{"formula": "R-3m Ba3As2O8(01-15) on top of I-42d silver indium sulfide (103)", "xc": "r2SCAN+rVV10", "ideal work of separation [J m⁻²]": 0.999, "minimum interfacial distance [Å]": 2.16, "dipole-induced potential shift at the interface [eV]": -1.67}
{"formula": "R-3c lanthanum aluminate (10-14) on top of C2/c niobium pentoxide (100)", "xc": "r2SCAN+rVV10", "ideal work of separation [J m⁻²]": 1.23, "minimum interfacial distance [Å]": 1.88, "dipole-induced potential shift at the interface [eV]": -1.12}
{"formula": "P63/mmc MgMoN2(0001) on top of P42/mnm magnesium fluoride (110)", "xc": "r2SCAN+rVV10", "ideal work of separation [J m⁻²]": 0.791, "minimum interfacial distance [Å]": 1.94, "dipole-induced potential shift at the interface [eV]": -0.0757}
{"formula": "Sn(100) on ZrO2(100) (polar orthorhombic hafnia structure)", "xc": "r2SCAN+rVV10", "remark": "this method failed a lab check: a work of adhesion's change between two substrates", "ideal work of separation [J m⁻²]": 0.540, "min(W_sep, 2γ_metal) [J m⁻²]": 0.545, "equilibrium contact angle [deg]": 94.8}
{"formula": "Fm-3m magnesium oxide (100) on top of P212121 KAs(001)", "xc": "r2SCAN+rVV10", "ideal work of separation [J m⁻²]": 0.293, "minimum interfacial distance [Å]": 2.67, "dipole-induced potential shift at the interface [eV]": 0.827}
{"formula": "Li(110) on Si-ended Ti3SiC2(0001) (312 MAX structure)", "xc": "r2SCAN+rVV10", "ideal work of separation [J m⁻²]": 2.75, "min(W_sep, 2γ_metal) [J m⁻²]": 1.10, "equilibrium contact angle [deg]": 0, "equilibrium interfacial distance d_0 [Å]": 1.87}
{"formula": "Fm-3m lithium oxide (111) on top of Fm-3m calcium fluoride (111)", "xc": "r2SCAN+rVV10", "ideal work of separation [J m⁻²]": 0.312, "minimum interfacial distance [Å]": 2.10, "dipole-induced potential shift at the interface [eV]": 0.0130}
{"formula": "Fm-3m Pt(110) on P31c Si3N4(10-10)", "xc": "r2SCAN+rVV10", "remark": "this method failed a lab check: work of separation", "ideal work of separation [J m⁻²]": 2.84}
{"formula": "I41/amd tin(110) on top of I4/m Ti5Te4(100), lattice match 4", "xc": "r2SCAN+rVV10", "ideal work of separation [J m⁻²]": 0.828, "minimum interfacial distance [Å]": 2.88, "ΔΦ (Sn relative to Ti5Te4) [eV]": 0.494}
{"formula": "P63/mmc beryllium(0001) on top of P42/mnm tin dioxide (100)", "xc": "r2SCAN+rVV10", "remark": "this method failed a lab check: work of separation", "ideal work of separation [J m⁻²]": 2.70}
{"formula": "R-3m potassium lanthanum sulfide (10-14) on top of R-3m KNdS2(10-14)", "xc": "r2SCAN+rVV10", "ideal work of separation [J m⁻²]": 1.03, "minimum interfacial distance [Å]": 2.88, "dipole-induced potential shift at the interface [eV]": -0.142}
{"formula": "Pa-3 SrN2O6(100) on F-43m ZnS(100)", "xc": "r2SCAN+rVV10", "ideal work of separation [J m⁻²]": 0.362, "minimum interfacial distance [Å]": 2.20, "dipole-induced potential shift at the interface [eV]": 0.217}
{"formula": "Pnma dicalcium stannide (101) on top of P-3m1 lanthanum oxyselenide (01-11)", "xc": "r2SCAN+rVV10", "ideal work of separation [J m⁻²]": 0.807, "minimum interfacial distance [Å]": 2.26, "dipole-induced potential shift at the interface [eV]": 0.484}
{"formula": "R-3m yttrium oxyfluoride (0001) on top of P63/mmc tungsten disulfide (0001)", "xc": "r2SCAN+rVV10", "ideal work of separation [J m⁻²]": 0.276, "minimum interfacial distance [Å]": 3.00, "dipole-induced potential shift at the interface [eV]": 0.0278}
{"formula": "R-3m NaTlO2(10-14) on P4mm BaTiO3(110)", "xc": "r2SCAN+rVV10", "ideal work of separation [J m⁻²]": 0.886, "minimum interfacial distance [Å]": 1.86, "dipole-induced potential shift at the interface [eV]": -1.06}
{"formula": "P63/mmc ruthenium(0001) on top of P21 ditellurium pentoxide (001)", "xc": "r2SCAN+rVV10", "remark": "this method failed a lab check: work of separation", "ideal work of separation [J m⁻²]": 1.36}